Q: What does rev-vdW-DF2 give for subsurface F_i at the Al-terminated γ-TiAl(110) surface (indices of the four-atom cell, the most weakly bound atom of an adsorbed layer of 10.2 F atoms/nm² (7 per cell), with the others left on the surface, most stable site 2.15 to 5 Å deep)?
A: The maximal host-lattice displacement u_max produced jointly by all F atoms in the cell is 0.84 Å and the total host strain energy E_strain from all F atoms in the cell is 3.22 eV.

Q: What does rev-vdW-DF2 give for atomic silicon on the stepped (10-15) surface of ruthenium (1.0 Si atoms/nm², most stable site)?
A: The largest host-lattice atomic displacement u_max is 0.10 Å and the E_strain(host) is 0.20 eV.

Q: What does rev-vdW-DF2 give for the transition state for diffusion of N into the Si-terminated C49-TiSi2(021) surface (axes a < c < b, the most weakly bound atom of an adsorbed layer of 4.9 N atoms/nm² (4 per cell), with the others left on the surface, between its most stable site up to 2.37 Å deep and that 2.37 to 4.73 Å deep) (remark: the real surface would probably be partly covered by its own adatoms)?
A: The maximal host-lattice displacement u_max produced jointly by all N atoms in the cell is 0.84 Å and the total host strain energy E_strain from all N atoms in the cell is 3.04 eV.

Task: estimate the rev-vdW-DF2 result for subsurface interstitial N under the stepped Rh(211) surface (1.4 N atoms/nm², most stable site 2.15 to 4.3 Å deep).
Answer: largest host-lattice atomic displacement u_max 0.15 Å and E_strain(host) 0.62 eV

Q: What does rev-vdW-DF2 give for the transition state for F penetration into the Sc-terminated ScSi(010) surface (axes c < a < b, the most weakly bound atom of an adsorbed layer of 5.2 F atoms/nm² (3 per cell), with the others left on the surface, between its most stable site up to 2.15 Å deep and that 2.15 to 4.3 Å deep)?
A: The maximal host-lattice displacement u_max produced jointly by all F atoms in the cell is 1.23 Å and the total host strain energy E_strain from all F atoms in the cell is 2.64 eV.

Q: What does rev-vdW-DF2 give for subsurface interstitial N under the Al/Ru-terminated RuAl(110) surface (1.3 N atoms/nm², most stable site 2.15 to 4.3 Å deep)?
A: The largest host-lattice atomic displacement u_max is 0.43 Å and the E_strain(host) is 0.94 eV.

Task: estimate the rev-vdW-DF2 result for interstitial carbon just below the Si/Ti-terminated (210) surface of TiSi (axes b < c < a, 1.0 C atoms/nm², most stable site 2.15 to 4.3 Å deep).
Answer: largest host-lattice atomic displacement u_max 0.27 Å and E_strain(host) 0.55 eV

Q: What does rev-vdW-DF2 give for subsurface interstitial N under the stepped Ir(211) surface (the most weakly bound atom of an adsorbed layer of 9.6 N atoms/nm² (7 per cell), with the others left on the surface, most stable site up to 2.15 Å deep)?
A: The maximal host-lattice displacement u_max produced jointly by all N atoms in the cell is 1.38 Å and the total host strain energy E_strain from all N atoms in the cell is 4.29 eV.